First-principles data

NbS₂ (space group #194) by LDA (VWN) => DOS near E_F (about ±0.4 eV) 0.603 states/eV per atom
ZnCsSb (space group #216) by r2SCAN => density 5.018 g/cm3, avg. NN distance r_NN 3.252 angstrom, unit cell dimension a 7.510 angstrom, Cs-site bond length averaged over the 4 nearest neighbours 3.252 angstrom
PtHgCl₆ (space group #12), under uniaxial strain of +3% in the [001] direction, other dimensions fixed by r2SCAN+D3(BJ) => calculated energy gap 1.54 eV
Zr₃C (space group #71) by PBEsol => volume per atom 18.6 Å³/atom
AuPtPdHf (space group #22) by r2SCAN+SOC => DOS near E_F (about ±0.4 eV) 0.286 states/eV per atom
AuMoZr₂ (space group #225) by HSE12s => volume per atom 18.9 Å³/atom
ordered CGe₀.₆Si₀.₄ (space group #160) by SevenNet-0 (machine-learned potential) (remark: without LO-TO splitting) => top zone-centre optical mode 1131 cm⁻¹
MgSO₄ (space group #82) by HSE06+BSE => binding energy E_bind of the lowest momentum-direct exciton 2.021 eV, n(589 nm) with excitonic effects 1.495 [measured: MgSO4 (orthorhombic): refractive index = 1.56 (at 589 nm, 298 K)]
GaCr₂B (space group #194) by PET-OMat-S (machine-learned potential) (remark: without LO-TO splitting) => top zone-centre optical mode 703 cm⁻¹
AlTlLi₂Se₄ (space group #82), -2% equibiaxial strain in (001) by MS2 => volume per atom 24.6 Å³/atom
Cs2TaOCl5 (space group I4mm) by PBEsol => elastic stiffness constant C13 7.36 GPa, elastic stiffness constant C33 18.51 GPa, elastic stiffness constant C44 6.58 GPa, Poisson's ratio (Voigt–Reuss–Hill average) 0.269, polycrystalline P-wave velocity 2.227 km/s, S-wave velocity of the polycrystalline material 1.251 km/s
SnSbSe (space group Pmn21) by PBEsol (remark: without LO-TO splitting) => top zone-centre optical mode 202 cm⁻¹
cotunnite-type PbBr₂ (space group #62), under 6 GPa pressure by PBEsol => Hill shear modulus 16.73 GPa, VRH Young's modulus 45.95 GPa, Poisson's ratio (Voigt–Reuss–Hill average) 0.373, polycrystalline P-wave velocity 3.234 km/s, S-wave velocity of the polycrystalline material 1.453 km/s
CuNiTa (space group #187) by r2SCAN+rVV10 => formation energy from the elements -0.10 eV/atom
hexagonal WSi₂ by r2SCAN (remark: doubtful: the gap is so narrow that the bands may be crossed or inverted) => calculated energy gap 0.13 eV [measured: WSi2 (hexagonal, P6222): band gap = 0.4 eV (film, thermal gap from intrinsic region above 800 K, metastable phase, sheet resistivity vs temperature)]
Te₂Se (space group #160), -2% equibiaxial strain in (0001) by HSE06+D3(BJ) => calculated energy gap 0.80 eV
SiGe₄C (space group #156), +1.5% [11̄00] uniaxial strain by r2SCAN => volume per atom 18.9 Å³/atom
HgSnSe (space group P3m1) by MS-PBEl => calculated energy gap 0.24 eV
scheelite WCaO₄, under uniaxial strain of +2% in the [001] direction, other dimensions fixed by r2SCAN+D3(BJ) => mean high-frequency relative permittivity 3.550, polarization-averaged long-wavelength refractive index 1.884, optical birefringence (extraordinary minus ordinary) 0.012 [measured: unstrained WCaO4 (I41/a): electronic permittivity = 3.5 (single crystal, along c); unstrained WCaO4 (scheelite, I41/a): size of the birefringence = 0.016 (at 589 nm, natural); unstrained WCaO4 (tetragonal, I41/a): refractive index = 1.9263 (at 589 nm, 302 K)]
CaCdSe2 (space group R-3m) by PBEsol => polarization-averaged long-wavelength refractive index 2.775
ordered Sr₀.₅Ca₀.₅F (space group #166) by PBEsol => DOS near E_F (about ±0.2 eV) 0.244 states/eV per atom, Hill shear modulus 21.33 GPa, VRH Young's modulus 55.32 GPa, elastic stiffness constant C11 74.57 GPa, elastic stiffness constant C12 31.41 GPa, elastic stiffness constant C13 29.76 GPa
Zn₂TiZrSi₄ (space group #99), fixed ZrTiCu₂Si₄ cell by HSE03 => DOS near E_F (about ±0.2 eV) 0.287 states/eV per atom
TiZrZnMgN₄ (space group #10) by PBEsol => θ_D^el 677.8 K
Sc₂GeS (space group #122) by PET-MAD-S 1.6 (machine-learned potential) => volume per atom 26.8 Å³/atom